DFT results

formula & space group & case & method & remark & result \\
\hline
Sc$_4$Sb$_2$PS & Cmmm, No. 65 & - & GGA-PBEsol & - & bulk modulus 83 GPa \\
Sr$_3$Fe$_2$SnO$_9$ & P$\bar{3}$, No. 147 & - & HSE & - & D(E) averaged from about 0.4 eV below to about 0.4 eV above E$_F$ 0.053 states/eV per atom; near-E$_F$ spin polarization 94.09 %; largest single-site spin moment (m$_{max}$) 3.643 Bohr magnetons \\
Zr$_5$Ga$_2$Sb & Fmmm, No. 69 & Ga$_{Sb}$ (q = 0) defect, 32-atom cell, from the pure elements & MACE-MPA-0 (machine-learned potential) & - & E$_f$ 0.93 eV \\
Mg$_4$YAu$_5$ & P4/mmm, No. 123 & - & GGA-PBEsol & - & D(E) averaged from about 0.4 eV below to about 0.4 eV above E$_F$ 0.381 states/eV per atom \\
Cs4TlBi3 & Pmm2 & neutral Bi vacancy (site 2 of 3), 32-atom cell & r²SCAN+rVV10 & - & D(E) averaged from about 0.4 eV below to about 0.4 eV above E$_F$ 0.448 states/eV per atom \\
Ti$_3$Pd$_4$In$_2$(10$\bar{1}$0) & P$\bar{3}$m1, No. 164 & 3.8 Å film & r²SCAN & - & D(E) averaged from about 0.2 eV below to about 0.2 eV above E$_F$ 0.654 states/eV per atom; near-E$_F$ spin polarization 9.53 %; largest single-site spin moment (m$_{max}$) 1.047 Bohr magnetons \\
HCoOCl(11$\bar{2}$0) & P6$_3$mc, No. 186 & 6.6 Å film & HISS & - & largest single-site spin moment (m$_{max}$) 2.671 Bohr magnetons \\
Hf$_2$Se & - & (0001) slab, about 12 Å thick, with Zr for the outermost Hf & r²SCAN+SOC & - & calculated bandgap 0.00 eV \\
BaSrPbS$_4$ & P2$_1$/m, No. 11 & - & GGA-PBEsol & - & electron effective mass m* 0.41 m0 \\
YAgSSe & R$\bar{3}$m, No. 166 & P$_{S}$ defect, 1 in 8 & PBEsol+SOC & doubtful: the moment doesn't fit the electron count, so bands are partly filled on this k-mesh & total magnetization of the cell 0.776 Bohr magnetons; largest single-site spin moment (m$_{max}$) 0.160 Bohr magnetons; largest orbital moment magnitude on any atom 0.001 Bohr magnetons \\
La$_4$Po$_3$Te & Pm$\bar{3}$m, No. 221 & - & PET-MAD-S 1.6 (machine-learned potential) & - & volume 35.2 Å³/atom \\
wolframite-type InVO4 & P2/c & Br substituting for O (2-fold site), 1 in 16 & rev-vdW-DF2+U & - & total magnetization of the cell 1 Bohr magnetons; largest single-site spin moment (m$_{max}$) 0.991 Bohr magnetons \\
Ti$_4$CoPd(110) & P4/mmm, No. 123 & 8.5 Å film & r²SCAN & - & D(E) averaged from about 0.2 eV below to about 0.2 eV above E$_F$ 0.912 states/eV per atom; near-E$_F$ spin polarization 5.82 %; largest single-site spin moment (m$_{max}$) 1.304 Bohr magnetons \\
A15 Mo$_3$Si & Pm$\bar{3}$n, No. 223 & Pd$_{Si}$ defect, 1 in 8 & GGA-PBEsol & - & D(E) averaged from about 0.4 eV below to about 0.4 eV above E$_F$ 0.482 states/eV per atom \\
Rb$_2$KAs & P6$_3$/mmc, No. 194 & - & SevenNet-0 (machine-learned potential) & - & bulk modulus 12 GPa \\
SrMg$_2$Pt(001) & Cmcm, No. 63 & 12.2 Å film & GGA-PBEsol & - & WF 3.31 eV \\